{"formula": "c-Si", "case": "substitutional Pt impurity neighboring a substitutional S impurity (PtSi–SSi), charge -1, spin 1/2, about Cs symmetry, nucleus: Si with 3 Si at 2.34 to 2.52 Å, 1 S at 2.66 Å and 1 Pt at 2.79 Å, 2.79 Å from the atom with the most spin", "xc": "DD-PBE0 on HSE06 geometries", "remark": "this charge is never the stable one", "spin-up minus spin-down electron count in the atom's Voronoi cell [electrons]": 0.008}
{"formula": "HfZrO4", "sg": "Pc, #7", "case": "Al atom occupying a Zr lattice site neighboring a F atom occupying an O lattice site (AlZr–FO), polar orthorhombic phase, Hf and Zr in alternate (001) planes, charge +1, spin 1/2, on the O site with 2 Hf and 1 Zr at a mean 2.11 Å, about C1 symmetry, nucleus: F with 2 Hf at 2.11 to 2.26 Å and 1 Al at 2.29 Å, part of the defect, 2.92 Å from the atom with the most spin", "xc": "r2SCAN on HSE06 geometries", "remark": "a lower, rearranged state exists", "spin-up minus spin-down electron count in the atom's Voronoi cell [electrons]": -0.001}
{"formula": "sapphire (Al2O3)", "case": "C atom occupying an Al lattice site neighboring a Ge atom occupying an Al lattice site (CAl–GeAl), charge +1, spin 1/2, about C3 symmetry, nucleus: C with 3 O at 1.39 Å, part of the defect and with the most spin", "xc": "r2SCAN on HSE06 geometries", "spin-up minus spin-down electron count in the atom's Voronoi cell [electrons]": 0.685}
{"formula": "4H-SiC", "case": "Mg atom occupying a Si lattice site neighboring a N atom occupying a C lattice site (MgSi–NC), 4H polytype, charge 0, spin 1/2, on the hexagonal site of C and the quasi-cubic site of Si, about C1 symmetry, nucleus: C with 4 Si at 1.88 to 1.90 Å, 2.88 Å from the atom with the most spin, the lower in isotropic coupling's size of 2 such", "xc": "r2SCAN on HSE06 geometries", "spin-up minus spin-down electron count in the atom's Voronoi cell [electrons]": 0.059}
{"formula": "ZB GaAs", "case": "Ga-on-As antisite neighboring a N atom occupying an As lattice site (GaAs–NAs), charge +1, spin 1/2, about C1 symmetry, nucleus: Ga with 3 As at 2.43 to 2.45 Å and 1 Ga at 2.56 Å, 2.56 Å from the atom with the most spin", "xc": "PBEsol on HSE06 geometries", "spin-up minus spin-down electron count in the atom's Voronoi cell [electrons]": 0.152}
{"formula": "monoclinic ZrO2", "case": "Cl atom occupying an O lattice site neighboring a Mg atom occupying a Zr lattice site (ClO–MgZr), charge -2, spin 1/2, on the O site with 3 Zr at a mean 2.09 Å, about C1 symmetry, nucleus: Zr with 7 O at 2.04 to 2.30 Å, 5.63 Å from the atom with the most spin", "xc": "DD-PBE0 on HSE06 geometries", "spin-up minus spin-down electron count in the atom's Voronoi cell [electrons]": 0.006}
{"formula": "zircon (ZrSiO4)", "case": "F atom occupying an O lattice site neighboring an Y atom occupying a Zr lattice site (FO–YZr), charge +1, spin 1/2, about C1 symmetry, nucleus: Y with 7 O at 2.15 to 2.62 Å and 1 F at 2.34 Å, part of the defect, 2.62 Å from the atom with the most spin", "xc": "DD-PBE0 on HSE06 geometries", "spin-up minus spin-down electron count in the atom's Voronoi cell [electrons]": 0.001}
{"formula": "hexagonal La2O3", "case": "Hf atom occupying a La lattice site neighboring an Y atom occupying a La lattice site (HfLa–YLa), charge 0, spin 1/2, about C1 symmetry, nucleus: Y with 5 O at 2.22 to 2.43 Å, part of the defect, 3.58 Å from the atom with the most spin", "xc": "HSE06 hybrid DFT", "spin-up minus spin-down electron count in the atom's Voronoi cell [electrons]": 0.066, "s-orbital spin population in the atom's PAW sphere [electrons]": 0.001, "atomic p spin population ρ_p (PAW sphere) [electrons]": 0.008, "d contribution to the site's PAW-sphere spin magnetisation [electrons]": 0.039, "f component of the site's PAW-sphere spin magnetisation [electrons]": 0.003}
{"formula": "rutile SnO2", "case": "Al atom occupying a Sn lattice site neighboring a F atom occupying an O lattice site (AlSn–FO), charge +1, spin 1/2, about Cs symmetry, nucleus: Sn with 6 O at 2.06 to 2.07 Å, 4.62 Å from the atom with the most spin", "xc": "DD-PBE0 on HSE06 geometries", "spin-up minus spin-down electron count in the atom's Voronoi cell [electrons]": 0.000}
{"formula": "monoclinic HfO2", "sg": "P21/c", "case": "Ba on Hf's site next to S on O's site, charge +1, spin 1/2, on the O site with 3 Hf at a mean 2.08 Å, about C1 symmetry, nucleus: Ba with 7 O at 2.34 to 3.36 Å and 1 S at 2.84 Å, part of the defect, 2.84 Å from the atom with the most spin", "xc": "DD-PBE0 on HSE06 geometries", "remark": "this charge is never the stable one", "spin-up minus spin-down electron count in the atom's Voronoi cell [electrons]": 0.025}
{"formula": "C-type Y2O3", "case": "Al atom occupying an Y lattice site neighboring the H interstitial (Al_Y–H_i), charge +2, spin 1/2, on the Y site with 6 O at a mean 2.28 Å, about C1 symmetry, nucleus: Y with 6 O at 2.23 to 2.37 Å, 2.25 Å from the atom with the most spin", "xc": "DD-PBE0 on HSE06 geometries", "spin-up minus spin-down electron count in the atom's Voronoi cell [electrons]": -0.012}
{"formula": "C", "sg": "Fd-3m", "case": "Re on C's site, charge 0, spin 1/2, about D2d symmetry, nucleus: C with 3 C at 1.51 Å and 1 Re at 1.85 Å, 1.85 Å from the atom with the most spin, mean of 4 alike", "xc": "r2SCAN on HSE06 geometries", "spin-up minus spin-down electron count in the atom's Voronoi cell [electrons]": 0.017}
{"formula": "diamond-cubic Ge", "case": "substitutional Si impurity neighboring the H interstitial (Si_Ge–H_i), at the measured lattice, charge 0, spin 1/2, about C3v symmetry, nucleus: Ge with 1 H at 1.74 Å and 3 Ge at 2.41 to 2.42 Å, with the most spin", "xc": "DD-PBE0 on HSE06 geometries", "remark": "this charge is never the stable one; probably depends on the cell's size", "spin-up minus spin-down electron count in the atom's Voronoi cell [electrons]": 0.100}
{"formula": "rutile TiO2", "sg": "P4_2/mnm, #136", "case": "Co atom occupying a Ti lattice site (CoTi), charge +1, spin 1, about C1 symmetry, nucleus: Ti with 6 O at 1.82 to 2.17 Å, 2.17 Å from the atom with the most spin", "xc": "r2SCAN on HSE06 geometries", "remark": "this charge is never the stable one", "spin-up minus spin-down electron count in the atom's Voronoi cell [electrons]": -0.014}
{"formula": "alpha-quartz GeO2", "sg": "P3121", "case": "Al on Ge's site next to Y on Ge's site, charge -1, spin 1/2, about C1 symmetry, nucleus: Y with 4 O at 2.07 to 2.22 Å, part of the defect, 2.22 Å from the atom with the most spin", "xc": "DD-PBE0 on HSE06 geometries", "spin-up minus spin-down electron count in the atom's Voronoi cell [electrons]": -0.002}
{"formula": "zinc blende GaP", "sg": "F-43m, #216", "case": "Si atom occupying a Ga lattice site neighboring a vacancy on the Ga sublattice (SiGa–VGa), charge -1, spin 1/2, about C1 symmetry, nucleus: P with 3 Ga at 2.35 Å, with the most spin", "xc": "PBEsol on HSE06 geometries", "spin-up minus spin-down electron count in the atom's Voronoi cell [electrons]": 0.442}